Simulation summary

Zr₂Zn₃Ga₃ (space group #47), neutral Ga-site vacancy (VGa) (next to 2 Ga, 6 Zn and 4 Zr), 32 atoms per supercell, pure elements as reference; r2SCAN; formation energy 2.1 eV
Cu₂GeTe₃ (space group #1), neutral Te-on-Ge antisite defect (TeGe) (site 1 of 4), 24 atoms per supercell, pure elements as reference; LDA; formation energy 1.1 eV
Ga₄B₂As₅Sb (space group #156), neutral B-site vacancy (VB) (site 1 of 2), 36 atoms per supercell, pure elements as reference; PBEsol; formation energy 0.5 eV
Co₅Pd₄Ni₃ (space group #8), neutral Co-site vacancy (VCo) (next to 6 Co, 5 Ni and 1 Pd), 36 atoms per supercell, pure elements as reference; PBEsol; formation energy 1.9 eV
BaSrTe₂ (space group #166), neutral Ba self-interstitial (Baᵢ), 28 atoms per supercell, pure elements as reference; r2SCAN (remark: doubtful); formation energy 2.7 eV
Mg₃Pt₁₂Bi (space group #123), neutral Mg-site vacancy (VMg) (site 2 of 2), 32 atoms per supercell, pure elements as reference; PBEsol; formation energy 3.4 eV
BaUSi₂O₈ (space group #63), neutral H at an interstitial site (Hᵢ), 24 atoms per supercell, pure elements as reference; MS1 (remark: doubtful: it includes the strain energy of another functional's geometry); formation energy 2.6 eV
Ca₂Pt₃AgGe₄ (space group #115), neutral Pt-site vacancy (VPt) (5-fold site), 30 atoms per supercell, pure elements as reference; r2SCAN; formation energy 2.2 eV
ZrCoGa₂ (space group #63), neutral N at an interstitial site (Nᵢ), 32 atoms per supercell, pure elements as reference; r2SCAN; formation energy 0.2 eV
Zr₂Ti₂CrN₅ (space group #160), neutral Zr-site vacancy (VZr) (site 2 of 2), 40 atoms per supercell, pure elements as reference; r2SCAN+rVV10; formation energy 2.7 eV
Pd₁₂Ag₃Cu (space group #123), neutral Ag-on-Pd antisite defect (AgPd) (site 5 of 5), 32 atoms per supercell, pure elements as reference; r2SCAN; formation energy -0.1 eV
La₂Pd₄AuAl₃ (space group #115), neutral Au-on-Al antisite defect (AuAl) (5-fold site), 40 atoms per supercell, pure elements as reference; PBEsol; formation energy 0.3 eV